LDA gives AlAs$_{5}$B$_{4}$ (space group Fmm2) a mean density of states in a window of roughly ±0.2 eV centred on E$_{F}$ of 0.238 states/eV per atom.